Compound	Symmetry	Functional	Result
MgZn2-type Re2Tb	-	r2SCAN meta-GGA	width of the hyperbolic range of photon energy 0.00 eV; chroma C* 5; lightness L* 82; redness a* 0.00; yellowness b* 5; least plasma energy over polarisations 3.81 eV
CaB2C14(0 1 0) slab	Cmm2, #35	r2SCAN meta-GGA	ionization energy 1.89 eV
Cu3K3SeS2	Cmcm, #63	r²SCAN+rVV10	formation energy -0.83 eV per atom
Ga2InN3	Cmc2_1, #36	r2SCAN meta-GGA	volume 12.7 Å³ per atom
AuGe2	Pbca	optB86b-vdW	density 9.58 g/cm³; energy above competing phases 36 meV/atom; states at Fermi level 0.37 per eV per atom
ZnMg2P2	P3m1, #156	r2SCAN meta-GGA	hydrostatic piezoelectric coefficient 9.4 pC/N; least principal strain coefficient in a field along the polar axis -7.6 pC/N; largest piezoelectric shear coefficient 31.4 pC/N; largest coupling of a shear thickness vibration 12.0 %
Ge2AsTe2	R3m, #160	HSE06 hybrid DFT	computed band gap 0.33 eV
GaAl3P4	P3m1	r²SCAN+rVV10	formation energy -0.67 eV per atom